Simulation summary

[r2SCAN meta-GGA] SrCaSiO4 (P21/c): formation energy from the elements = -3.3 eV atom⁻¹
[r2SCAN meta-GGA] Y4Sc3Pd4 (Cmc21), no spin: formation energy from the elements = -0.6 eV atom⁻¹
[r2SCAN meta-GGA] Sc₄SiN₃ (P6₃/mmc): formation energy from the elements = -1.8 eV atom⁻¹
[r²SCAN+rVV10] AlTe (C2/m): formation energy from the elements = -0.4 eV atom⁻¹
[r2SCAN meta-GGA] ZrSrN₂ (P4/nmm): formation energy from the elements = -1.6 eV atom⁻¹
[HSE06 hybrid DFT] TaHf₂O₅N (P2₁/c): formation energy from the elements = -3.1 eV atom⁻¹
[r2SCAN meta-GGA] TiGa₂Li₂GeO₈ (P2₁2₁2₁): formation energy from the elements = -2.4 eV atom⁻¹
[r²SCAN+rVV10] BaPdGa6 (P4/mmm): formation energy from the elements = -0.5 eV atom⁻¹
[r2SCAN meta-GGA] Ni2FeS3 (Imm2): formation energy from the elements = -0.5 eV atom⁻¹
[r²SCAN+rVV10] NaLa2FeO6 (P21/c): formation energy from the elements = -2.7 eV atom⁻¹
[r2SCAN meta-GGA] Al₂NbHf (I4/mmm): formation energy from the elements = -0.4 eV atom⁻¹
[r2SCAN meta-GGA] AlBaSi (P6̄m2): formation energy from the elements = -0.5 eV atom⁻¹
[r²SCAN+rVV10] WO₂F₂ (tungsten difluoride dioxide) (P1̄): formation energy from the elements = -2.6 eV atom⁻¹
[r²SCAN+U+rVV10] Ni₆Li₂O₇ (R3̄m): formation energy from the elements = -1.4 eV atom⁻¹
[r2SCAN meta-GGA] Sn₈Tl₃Rb₄CsO₁₂ (R3): formation energy from the elements = -1.4 eV atom⁻¹
[r²SCAN+rVV10] GaAc₂N₃ (C2/c): formation energy from the elements = -1.2 eV atom⁻¹
[r2SCAN meta-GGA] ThP₂ (Pnma): formation energy from the elements = -1.2 eV atom⁻¹
[r2SCAN meta-GGA] Al₂ReW₈Si₆ (I4mm): formation energy from the elements = -0.2 eV atom⁻¹
[r2SCAN meta-GGA] Ta2WO8 (Pma2): formation energy from the elements = -2.8 eV atom⁻¹
[r2SCAN meta-GGA] Na₆CrO₈ (P2₁/c): formation energy from the elements = -1.5 eV atom⁻¹
[r2SCAN meta-GGA] MgNa₄Cl₆ (R3̄c): formation energy from the elements = -2.1 eV atom⁻¹
[r²SCAN+rVV10] CdLu₂Se₄ (Pnma): formation energy from the elements = -1.7 eV atom⁻¹
[r2SCAN meta-GGA] Sc₁₀Mg₃N₁₂ (R3): formation energy from the elements = -1.8 eV atom⁻¹
[r2SCAN meta-GGA] GaInPtYb (Cmc2₁): formation energy from the elements = -0.9 eV atom⁻¹
[r2SCAN meta-GGA] cubic titanium trialuminide: formation energy from the elements = -0.4 eV atom⁻¹; vs observed: TiAl3 (I4/mmm): formation enthalpy = -149.6 kJ/mol (from fcc Al and alpha-Ti)
[LAK] Ca2Zr3O8 (P-1): formation energy from the elements = -3.6 eV atom⁻¹
[r²SCANh] Ba₄Sb₂Te (I4̄2d): formation energy from the elements = -1.6 eV atom⁻¹
[HSE06 hybrid DFT] BaFeO3 (I4/mmm): formation energy from the elements = -2.0 eV atom⁻¹
[r2SCAN meta-GGA] In₂ZrHf₂N₂ (R3̄m): formation energy from the elements = -1.1 eV atom⁻¹
[r²SCAN+D4] RhSc₂Te₆ (P3̄1m): formation energy from the elements = -0.8 eV atom⁻¹
[r²SCAN+rVV10] Hf15N16 (Im-3m): formation energy from the elements = -2.0 eV atom⁻¹
[r2SCAN meta-GGA] K₈Zn₈Mo₁₂O₄₉ (P1): formation energy from the elements = -2.0 eV atom⁻¹